DFT results

Q: What does r2SCAN+U give for the (0001) surface plane of FeO₅ScZn₂ (space group P6₃/mmc) (remark: may be polar)?
A: The surface energy is 1.37 J/m2.

Q: What does r2SCAN+U+rVV10 give for O₆ScV₂ (space group Cm)?
A: The bulk modulus is 51 GPa.